r2SCAN run on oxygen vacancy with 2 incorporated fluorine atoms near the interface of amorphous Al2O3 on amorphous InGaZn4O7, 6.4 Å into the amorphous InGaZn4O7 from interface 1 (remark: one site in one model; not checked against measurements) finished: binding energy (positive if bound) relative to 2 free F atoms (charge 0 before and after) = 9.67 eV, binding energy (positive if bound) relative to 2 free F atoms (Fermi level at the CBM of amorphous InGaZn4O7) = 9.67 eV
r²SCAN-D4//ωB97X-D3(BJ) run on gas-phase DEA reaction ZrCl(NH2)3 + e⁻ → Zr(NH2)3 + Cl⁻ (remark: not checked against measurements) finished: thermochemical threshold energy at 0 K = 1.64 eV
LAK on r²SCAN geometries run on amorphous In-Ga-Zn oxide (In:Ga:Zn = 3:2:1), O atom (neighbours Ga at 1.85 Å (which has 3 O), Zn at 1.92 Å (4 O), In at 2.13 Å (5 O); 3.26 Å from the defect) at an O vacancy holding two H (charge +1; as H2; the missing O was bonded to 2 In, 1 Ga and 1 Zn; nearest metals Ga at 2.0 Å, Zn at 2.6 Å, In at 2.8 Å, In at 3.1 Å and In at 3.6 Å) (remark: not checked against measurements; a learned potential made the glass; it may ionize in a larger cell; this form is never the stable one in HSE06) finished: isotropic ¹⁷O hyperfine coupling = -97.0 MHz, principal ¹⁷O hyperfine value (smallest in size) = -86.0 MHz, principal ¹⁷O hyperfine value (middle in size) = -86.0 MHz, principal ¹⁷O hyperfine value (largest in size) = -117 MHz
HSE06 ΔSCF on r²SCAN geometries run on rutile titanium dioxide (P42/mnm), F_O-F_O complex, charge +2, atom: O with 3 Ti at 1.82 to 2.02 Å, 3.9 Å from the defect (remark: such values missed their lab check) finished: core-level O 1s binding-energy shift (relative to the perfect crystal) = 0.30 eV